Compound  Symmetry  Case  Method  Remark  Result
H4AsF  P63mc  Se substituting for F, 1 in 6  RPBE  -  total spin magnetic moment of the cell 1 μB; largest local magnetic moment (spin contribution) 0.531 μB
ordered Al0.5Ga0.5As0.75Sb0.25  No. 25  -  LDA  doubtful  reciprocal of the direction-averaged inverse hole effective mass 0.106 m_e
ordered HfSn0.25Ge0.25Si0.5O4  No. 115  -  TPSS  -  theoretical largest eigenvalue gap in the neighborhood of the Fermi level 3.670 eV; theoretical gap between the highest occupied and lowest unoccupied levels 3.670 eV
Cs3Rb3Cl3I2Br  Cmm2  -  PBE  doubtful: it includes the strain energy of another functional's geometry  E_mix (ref. CsRbClBr and CsRbClI, both P4mm) 3.572 meV/atom
NaKSe  No. 216  Sb-on-Se substitution, 1 out of 8  PBE  doubtful: it includes the strain energy of another functional's geometry  substitution energy E_sub 2.89 eV
Sn3GeO8  Immm  -  SevenNet-l3i5 (machine-learned potential)  -  enthalpy of formation -1.60 eV atom⁻¹
ordered Hf0.5Ti0.5C  No. 123  (110) surface, film 4.5 angstroms in thickness  PET-MAD-S 1.6 (machine-learned potential)  -  surface energy per unit area 1.91 J m⁻²
ordered KTa0.5Nb0.5O3  No. 225  -  PBEsol  -  bulk modulus B0 197 GPa
In2AlAs2Sb  P3m1  Mg substituting for In (next to 3 As and 1 Sb), under -1.6% of biaxial strain in the (0001) plane (on the ordered crystal's own axes), 25% Mg  PBEsol  -  length of lattice vector a 4.240 Å; c 10.81 Å; average nearest-neighbor distance at the 4-coordinate dopant site 2.659 Å; atomic volume change ΔΩ/Ω0 1.077 %
AlScY2O6  No. 187  (11-20) surface, film 3.5 angstroms in thickness  WC  -  conduction band minimum below the vacuum level 2.00 eV
Al3Zn2Ni5  No. 123  -  PBEsol  -  N(E) within ~0.4 eV of EF 0.490 states/eV per atom
ordered ScGa0.5Al0.5S3  No. 146  -  PBE  -  volume per atom 19.8 A^3/atom
Fe2MoB4  No. 71  (001) surface, film 6.3 angstroms in thickness  r²SCAN  -  total magnetic moment per atom 0.58 μ_B/atom
Cd2HfZrO6  R3  neutral Zr-on-Cd antisite (site 2 of 2), 30-atom cell  PBE  -  mean radial shift ⟨Δr⟩ of the defect's first neighbours (negative if inward) -0.395 Å; largest displacement magnitude among host-lattice atoms 0.595 Å
ZnSnN2 (zinc tin nitride)  No. 156  (11-20) surface, film 5.1 angstroms in thickness  RPBE  -  conduction band minimum below the vacuum level 4.67 eV
Sb4Se3Te3  C2/m  (010) surface, 4.1 Å film  LDA  -  conduction band minimum below the vacuum level 3.76 eV
YScAlN3  Pmmm  -  PBE  doubtful  effective mass of electrons 0.31 m_e
HfNI (hafnium nitride iodide)  -  2D slab  PBE  -  ionisation energy 5.09 eV
β-iron monoboride  No. 62  (001) surface, film 8.0 angstroms in thickness  PBEsol  doubtful: it includes the strain energy of another functional's geometry  surface energy per unit area 3.55 J m⁻²
CaCdBr4  P2/m  sheet, 1 layer  r2SCAN+D3(BJ)-ATM  -  cleavage energy 0.15 J m⁻²
GeCSi6  No. 146  As-on-Ge substitution, 1 out of 4  GFN1-xTB (tight binding)  -  N(E) within ~0.4 eV of EF 0.301 states/eV per atom
Zn2MgS3  No. 160  neutral S vacancy (next to 1 Mg and 3 Zn), 24-atom simulation cell  PBE0@PBE  -  theoretical largest eigenvalue gap in the neighborhood of the Fermi level 2.652 eV; theoretical gap between the highest occupied and lowest unoccupied levels 2.652 eV
Ru  -  (10-10) film, about 9 Å thick, with Co for the outermost Ru  PBE  -  N(E) within ~0.2 eV of EF 1.258 states/eV per atom; DOS spin polarization near EF 0.88 %; largest local magnetic moment (spin contribution) 1.300 μB
ordered Hf0.5Zr0.5STe0.25Se0.75  -  2D slab  PBE  -  enthalpy of formation -1.39 eV atom⁻¹